Computed values

Formula & Symmetry & Case & Theory & Remark & Result \\
\hline
solid Zr2(C8H13O3)2(OiPr)6 (C8H13O3 has SMILES CC([O-])=CC(=O)OC(C)(C)C) & - & molecular crystal, space group P-1, 2 formula units per primitive cell & rev-vdW-DF2 & - & mean Zr-O bond length 2.107 Å; mean bridged Zr-Zr distance 3.504 Å; shortest intermolecular C-H contact 2.68 Å; shortest intermolecular O-H contact 2.46 Å; shortest intermolecular H-H contact 2.22 Å \\
adsorption system BH$_{2}$OC(CF$_{3}$)(CHC(CF$_{3}$)(O)) on iridium (211) & - & - & RPBE//rev-vdW-DF2 & the same calculation in rev-vdW-DF2 missed its lab check; a bond is so stretched that an adsorbate may be little more than its pieces; some starts fell apart, so it may be short-lived & adsorption energy (negative if bound) -1.13 eV; formation energy (against BH3(g), H2O(g), CH4(g), HF(g) and H2(g)) 8.90 eV \\
amorphous InGaZnO$_{4}$ capped with amorphous HfO$_{2}$ & - & model's 5 O atoms bonded to two Ga and one In in the amorphous InGaZnO4 in a stack & PBEsol on HSE06 geometries & atoms' shifts narrowly missed their lab check; one small model of the interface & mean initial-state O 1s binding-energy shift (relative to the mean line inside the amorphous InGaZnO4) 0.07 eV; lowest initial-state O 1s binding-energy shift (relative to the mean line inside the amorphous InGaZnO4) -0.65 eV; highest initial-state O 1s binding-energy shift (relative to the mean line inside the amorphous InGaZnO4) 0.59 eV \\
amorphous In$_{2}$O$_{3}$ (a-In$_{2}$O$_{3}$) & - & O atom (bonded to 4 In; 3.79 Å from the defect) at an O vacancy holding one H (charge +1; as H on metal; the missing O was bonded to 4 In; nearest metals In at 1.8 Å, In at 2.6 Å, In at 2.6 Å, In at 3.6 Å and In at 3.6 Å) & r²SCAN & such values missed their lab check; a learned potential made the glass; includes a lasting rearrangement of the glass & quadrupole coupling C_Q of ¹⁷O 1.82 MHz; field-gradient asymmetry η 0.43 \\
Ru(0001) with a quarter monolayer of atomic oxygen adsorbed at hcp hollows in a (2×2) arrangement & - & O atom (bonded to N) of intact adsorbed N2O, coverage 0.99 per nm² & r2SCAN+rVV10 & at best metastable, as a reacted form is lower & bond length O-N 1.18 Å; height above the adsorbate-free surface's top heavy atom 3.2 Å \\
clean Si(001)-2×1, with one Sn atom in the nearest like top site that isn't bonded to the site & - & reaction SiH2Cl2(g) → SiHCl2* + H* (dissociative adsorption) at the two atoms of one dimer (bare Si and bare Si), 2.36 nm² cell & transition-state theory on HSE06-D3(BJ)//r2SCAN+rVV10 & r2SCAN+rVV10 missed its lab check on barriers & log10 of the rate of crossing the barrier in s⁻¹ (from the gas at 1 Torr, per free site, 400 °C) 3.5; log10 of the rate of crossing the barrier in s⁻¹ (from the gas at 1 Torr, per free site, 600 °C) 3.1; log10 of the rate of crossing the barrier in s⁻¹ (from the gas at 1 Torr, per free site, 800 °C) 2.8; log10 of the rate of crossing the barrier in s⁻¹ (from the gas at 1 Torr, per free site, 1000 °C) 2.7; log10 of the rate constant of crossing the barrier in s⁻¹ (from the adsorbed state, 400 °C) 9.8; log10 of the rate constant of crossing the barrier in s⁻¹ (from the adsorbed state, 600 °C) 10.2 \\
H_i in a-In-Ga-O (In:Ga = 1:1) & - & 180-atom sample no. 1, Fermi level at the conduction band minimum, against ½H2 & HSE06 (relaxed in HSE06) & a learned potential made the glass; the activation energy is too high, to judge by measurements; the highest saddle's energy is only estimated & lowest formation energy plus long-range migration barrier (charge +1) 0.31 eV \\
gaseous MnCl(CO)4 & - & name: tetracarbonylchloromanganese & ωB97M-V//ωB97X-D3(BJ) & not checked against measurements; far from the other functionals & adiabatic ionization energy 7.27 eV \\
(40$\bar{4}$1) twin in WC-type MoP & - & - & GGA-PBEsol & not checked against measurements; the cut leaves faces that lie above the crystal's plain ones & work of separation 3.76 J/m² \\
monoclinic zirconium(IV) oxide & P2$_{1}$/c & As-for-Zr substitution, charge 0, spin 1/2, about C1 symmetry, nucleus: Zr with 7 O at 2.04 to 2.27 Å, 3.68 Å from the atom with the most spin & r2SCAN on HSE06 geometries & this charge is never the stable one & quadrupole coupling eQVzz/h of ⁹¹Zr 24.2 MHz; net spin on the atom (in its Voronoi cell) 0.008 electrons \\
non-crystalline In–Ga–Zn oxide with [In]:[Ga]:[Zn] = 2:2:1 & - & O atom (bonded to 2 In and 1 Zn; 2.96 Å from the defect) at interstitial H (charge -1; as H on metal; nearest metals Zn at 1.6 Å, In at 2.1 Å, Ga at 2.7 Å, In at 2.8 Å and In at 3.3 Å) & HSE06 on r2SCAN geometries & such values missed their lab check; a learned potential made the glass; usually not the lowest form at this charge; includes a lasting rearrangement of the glass & quadrupole coupling C_Q of ¹⁷O 5.09 MHz \\
tantalum(IV) carbide & Fm$\bar{3}$m & bound F–vacancy pair, with the vacancy on the C site, & r2SCAN+rVV10 on rescaled r2SCAN geometries & not checked against measurements & log10 of the vacancies per host atom needed to trap half of the F (100 °C) -65.6; log10 of the vacancies per host atom needed to trap half of the F (400 °C) -36.2; log10 of the vacancies per host atom needed to trap half of the F (800 °C) -22.6 \\
gaseous InCl2(NH2) & - & name: amidodichloroindium & ωB97M-V//ωB97X-D3(BJ) & - & In 5s share of the extra electron's orbital in the relaxed anion 37 %; In 5p share of the extra electron's orbital in the relaxed anion 25 %; Cl 3p share of the extra electron's orbital in the relaxed anion 19 %; N 2p share of the extra electron's orbital in the relaxed anion 7 %; share of the extra electron's orbital in the relaxed anion that lies outside the free atoms' occupied shells 8 %; root-mean-square radius of the extra electron's orbital in the relaxed anion 2.1 Å \\
bare Co(0001) & - & reaction MoCl5 → MoCl5* (between the inhibitors) at a full inhibitor layer of acetylacetone (enol) (bound by Hacac → C5H7O2* + ½ H2; 2.7 per nm²), 1.47 nm² cell & r2SCAN+rVV10 & not checked against measurements; the inhibitors move aside, over an unknown barrier; the top may be a constrained point on the way into the layer & transition-state energy (relative to the separated reactants) -0.45 eV \\
S–Ta pair (neutral atoms, isolated) & - & lowest electronic state found, classical scattering by the repulsive part of the potential, by centre-of-mass energy & scalar-relativistic ωB97M-V & not checked against measurements & momentum-transfer cross section (at 100 eV) 4.05 Å²; momentum-transfer cross section (at 300 eV) 2.50 Å²; momentum-transfer cross section (at 1000 eV) 1.32 Å²; momentum-transfer cross section (at 3000 eV) 0.678 Å² \\
aqueous equilibrium [Zn(C4H5O6)(H2O)4]⁺ + H2O ⇌ [Zn(C4H4O6)(H2O)5] + H⁺ & - & ligand, in any protonation state: L-tartrate & PBE0-D3(BJ)/SMD//B3LYP-D4 with no outer waters and a literature proton hydration energy & the same calculation in ωB97M-V/SMD missed its lab check; the method's mean absolute error on like measurements is 4.1 log units & pKa at 25 °C 2.7 \\
4H-carborundum & - & Rh-for-Si substitution, on the 2b site with 4 C neighbours at a mean 1.89 Å & DD-RSH-CAM & - & emission width at 300 K (hole capture at charge 0) 0.41 eV \\
monoclinic gallium sesquioxide & - & Cl-for-O substitution, threefold (two octahedral Ga neighbors) O site, charge +1, no free-carrier scattering, averaged over directions & PBEsol (partly with r2SCAN force constants) + T-matrix and Boltzmann transport & the same calculation in r2SCAN missed its lab check on dopants that give free carriers; the defect's scattering is probably a little low & lattice thermal conductivity at 300 K (1e17 defects/cm³) 17.0 W/(m K); lattice thermal conductivity at 300 K (1e18 defects/cm³) 16.9 W/(m K); lattice thermal conductivity at 300 K (1e19 defects/cm³) 16.7 W/(m K); lattice thermal conductivity at 300 K (1e20 defects/cm³) 15.2 W/(m K); lattice thermal conductivity at 300 K (1e21 defects/cm³) 10.0 W/(m K) \\
wurtzite ZnO & P63mc & Cu on Zn's site next to interstitial H, charge +1, spin 1/2, about Cs symmetry & DD-PBE0 on HSE06 geometries & - & net spin on all the Cu atoms 0.70 electrons; net spin on all the H atoms -0.01 electrons; net spin on all the O atoms 0.29 electrons; net spin on all the Zn atoms 0.01 electrons \\
cadmium interstitial in hydrogenated silicon nitride glass (SiN:H), 20 at.% hydrogen & - & Fermi level at mid-gap & HSE06 on r2SCAN geometries & not checked against measurements; the glass is a bond-switching model; no lower charge was tried & most stable charge state 0.00 e \\
AlN(0001) face with θ_OH = 3/4 and θ_H$_{2}$O = 1/4 on the topmost Al sites & - & etch step *Al + *OH + HF(g) + NH3(g) → *Al-F + H2O(g) + NH3(g) (HF turning OH into H2O, with NH3 as the proton's relay), 1.00 nm² cell & RPBE//r2SCAN+rVV10 & not checked against measurements; a barrierless path may exist; a better way to the gas may need less; a higher saddle may lie on the way; other bonds change too; the polar slab has an unscreened field; the saddle covers only a later part of the step; the surface is metastable, as it has a lower form & overall barrier (largest rise from any state to a later one, desorption included) 0.95 eV \\
a-InGaZnO$_{4}$ at a low density of 5.53 g/cm³ & - & O atom (bonded to 2 In and 1 Zn; 3.04 Å from the defect) at interstitial H (charge -1; as H on metal; nearest metals Zn at 1.7 Å, In at 1.9 Å, Zn at 3.0 Å, Ga at 3.3 Å and Ga at 3.5 Å) & LAK on r2SCAN geometries & such values missed their lab check; a learned potential made the glass; usually not the lowest form at this charge & quadrupole coupling C_Q of ¹⁷O 3.46 MHz \\
non-crystalline In–Ga–Zn oxide with [In]:[Ga]:[Zn] = 5:1:3 & - & O atom (neighbours In at 1.99 Å (which has 5 O), In at 2.04 Å (6 O), In at 2.11 Å (6 O)), defect-free, quenched sample 4 & LAK ΔSCF on r2SCAN geometries & not checked against measurements; a learned potential made the glass & core-level O 1s binding-energy shift (relative to its element's mean in the defect-free film) -0.25 eV \\
SiCl$_{2}$I$_{2}$(ads) on Mo$_{3}$Si(110) with Si termination & - & - & optB88-vdW//rev-vdW-DF2 & the same calculation in rev-vdW-DF2 missed its lab check on binding energies & harmonic free energy of adsorption at 10 Pa (200 °C) -0.80 eV; harmonic free energy of adsorption at 10 Pa (300 °C) -0.53 eV; harmonic free energy of adsorption at 10 Pa (400 °C) -0.26 eV \\
epitaxial In$_{0.5}$Ga$_{0.5}$As constrained to the in-plane lattice of its InP(001) substrate & - & mean line of the regular In atoms inside the In0.5Ga0.5As in a stack & r2SCAN ΔSCF on HSE06 geometries & one small model of the interface; the alloy is an ordered stand-in & difference of the In 3d binding energy from that of gaseous InCl3 (the solid's counted from the valence band maximum of In0.5Ga0.5As, and the gas's from the vacuum level) -9.27 eV \\
t-HfO$_{2}$:Ba (P42/nmc) with 6.25% Ba on the cation sublattice and 3.12% charge-compensating V_O on the O sublattice & - & stress-free, one quasi-random Hf30Ba2O62 cell & r²SCAN & the same calculation in r2SCAN+rVV10 missed its lab check; the tetragonal cell is distorted, and is tetragonal only on average & energy relative to the polar Pca21 phase 2.3 meV per formula unit \\
amorphous SiO$_{2}$ with 4.1 OH/nm² & - & reaction O-H* + Mo(NtBu)2(NMe2)2 → O-Mo(NtBu)2(NMe2)* + HNMe2 (Mo(NtBu)2(NMe2)2 = bis(tert-butylimido)bis(dimethylamido)molybdenum) at a full inhibitor layer of butylphosphonic acid (bound by BuPO3H2 + OH* → PC4H10O3* + H2O; 3.4 per nm²), less one molecule per cell,, 1.45 nm² cell, gas at 10 Pa & transition-state theory on HSE06-D3(BJ)//r2SCAN+rVV10 & not checked against measurements; a lower path may exist; one patch of a glass that a learned potential made; the slab has a lower form; with estimated vibrations & log10 of the rate constant of the reaction from the adsorbed state in s⁻¹ (250 °C) -1.7 \\
the gas-phase insertion IrCl3 + SiH2 → Ir(SiH2Cl)Cl2 & - & - & ωB97X-D3(BJ) & - & reaction entropy at 298 K and 1 bar -148.9 J/(mol K); zero-point contribution to the reaction enthalpy 18.1 kJ/mol \\
diffusion of the pair of substitutional Ge and a vacancy on Si sites along the Σ7 (321)[-111] symmetric tilt grain boundary in diamond-cubic Si & - & charge 0 & r²SCAN & not checked against measurements & segregation energy from the same defect in bulk Si (negative if bound) -3.05 eV \\
lanthanum-doped ZrO$_{2}$ in the polar Pca2_1 phase, La on 6.25% of cation sites with compensating V_O on 1.56% of O sites & - & (111) film at -2% biaxial strain, one quasi-random Zr30La2O63 cell, single domain, axis 1 the long one and 3 along the polarization as counted from fluorite & LDA & not checked against measurements & piezoelectric constant d33,f of a clamped film (along its normal) -6.96 pm/V \\
gas-phase dissociative ionization e⁻ + Nb(O)Me → NbO + CH3⁺ + 2 e⁻ & - & - & CCSD(T)//ωB97X-D3(BJ) & not checked against measurements; some of this molecule's thresholds have a large triples correction & thermochemical threshold energy at 0 K 12.35 eV \\
F-43m phase of InP with Ge-for-P substitution at 6.25% of the P positions (doping level 1.2×10²¹ cm⁻³) & - & periodic array of neutral dopants, at the undoped r2SCAN+rVV10 lattice, no spin-orbit coupling & TASK on r2SCAN geometries & the same calculation in HSE06 missed its lab check & rise of the absorption edge 0.267 eV \\